Task: estimate the HSE06 result for Al on Hf's site next to Sc on Hf's site in monoclinic HfO2 [P21/c] (charge -1, spin 1/2, about C1 symmetry, nucleus: Hf with 7 O at 2.07 to 2.22 Å, 3.14 Å from the atom with the most spin) (remark: this charge is never the stable one).
Answer: N↑ − N↓ in the atom's Voronoi cell -0.004 electrons and d-orbital spin population in the atom's PAW sphere -0.004 electrons

Q: What does PBEsol on HSE06 geometries give for a complex of a hydrogen interstitial and vanadium incorporated on the silicon sublattice in 4H-carborundum (4H polytype, charge -2, spin 1, on the quasi-cubic site of Si, about Cs symmetry, nucleus: Si with 4 C at 1.82 to 1.91 Å, 3.08 Å from the atom with the most spin, mean of 2 alike)?
A: The N↑ − N↓ in the atom's Voronoi cell is 0.008 electrons.